First-principles data

r2SCAN+rVV10 predicts that a surface Al atom (bonded to 5 O; 2.0 Å below the adsorbate-free surface's top heavy atom) beside reacted Ta(NMe2)5 (turned into C10H31N5Ta (with H from the slab, on O)) on a-Al₂O₃ (7.2 OH/nm²) (adsorbed at an areal density of 0.45/nm²) (remark: one small patch, and a learned potential made the glass; the surface is metastable, as it has a lower form; other products may be lower) has a smallest bonded Al–O distance of 1.77 angstrom and a maximum Al–O bond length of 2.04 angstrom.